| Crystal | Symmetry | Functional | Result |
|---|---|---|---|
| S4Sr2V | #11 | r²SCAN+rVV10 | effective mass of electrons along the crystallographic b axis 12 m₀; electron effective mass at 10° from the a axis 12 m₀; effective mass of electrons at an angle of 10° to the normal of the ab plane 13 m₀ |
| Al2As2Sr | #10 | DFT-r2SCAN | effective mass of electrons along the crystallographic b axis 0.14 m₀; m_n* at 17° to the bc-plane normal 0.86 m₀; conduction-band effective mass at 17° from the c axis 1.3 m₀ |
| AlCdO4Rh | #91 | DFT-r2SCAN | electron eff. mass (ab plane) 0.46 m₀; conduction-band effective mass along c 0.41 m₀ |
| NpS8Tl4Y3 | #166 | r²SCAN+rVV10 | electron eff. mass (ab plane) 1.2 m₀; conduction-band effective mass along c 0.68 m₀ |
| AgCsPSe3 | #14 | r²SCAN+rVV10 | effective mass of electrons along the crystallographic b axis 0.40 m₀; effective mass of electrons at an angle of 11° to the normal of the ab plane 0.51 m₀; electron effective mass at 11° from the a axis 1.1 m₀ |
| AsBa2InO | #11 | r²SCAN+rVV10 | effective mass of electrons along the crystallographic b axis 0.17 m₀; electron effective mass at 7° from the a axis 0.62 m₀; effective mass of electrons at an angle of 7° to the normal of the ab plane 1.2 m₀ |
| CeCoF8Na2 | #10 | r²SCAN+U | electron effective mass along a 5.7 m₀ |
| K2Se3Si | #12 | r²SCAN+rVV10 | effective mass of electrons along the crystallographic b axis 0.57 m₀; electron effective mass at 22° from [101] 0.63 m₀; conduction-band effective mass along the [10−1] axis 2.4 m₀ |